First-principles data

Crystal	Space group	System	Functional	Remark	Result
HfZrO4	Pc	Mg on Hf's site next to interstitial H, net spin 1 μB at charge 0 and 0 μB at charge -1, in a metastable form at charge 0	HISS	one charge is never the lowest (negative U); the carrier changes its orbital on the way; the host also self-traps holes; from an extrapolated curve; such barriers missed their lab check, and real ones can be far lower	classical barrier for hole capture at charge state -1 (configuration-coordinate diagram) 0.04 eV
bixbyite In2O3	Ia-3	Zn on In's site next to a vacancy of In, on the In site with 6 O neighbours at a mean 2.18 Å and the In site with 6 O neighbours at a mean 2.19 Å, net spin 2 μB at charge 0 and 1 μB at charge -1	HISS	a lower electronic state was found; the host also self-traps holes; from an extrapolated curve; such barriers missed their lab check, and real ones can be far lower	classical barrier for hole capture at charge state -1 (configuration-coordinate diagram) 0.03 eV
m-hafnium oxide	-	$\mathrm{V_{O}}$-$\mathrm{Mg_{Hf}}$, 3-fold Hf-coordinated O site, mean distance 2.08 Å, total magnetic moment 1 μB for q = +1 and 0 μB for q = 0	DFT (r2SCAN)	one charge is never the lowest (negative U); such barriers missed their lab check, and real ones can be far lower	classical electron capture barrier at charge +1 from the configuration coordinate diagram 1.76 eV
4H-SiC	P63mc	Fe on Si's site, on the hexagonal site of Si, net spin 3 μB at charge +1 and 4 μB at charge 0	hybrid DFT (HSE06)	the spin is unsure; from an extrapolated curve; such barriers missed their lab check, and real ones can be far lower	classical barrier for hole capture at charge state 0 (configuration-coordinate diagram) 0.04 eV